Calculated properties

[DFT (r2SCAN)] twinned bicrystal of MnP-type NiSi with boron in the interstices of its (011) twin boundary, number of solute atoms per unit GB area = 1.51 nm⁻² (remark: not checked against measurements): energy of segregation from the same kind of site in bulk NiSi to the most stable site (negative if bound) = -0.50 eV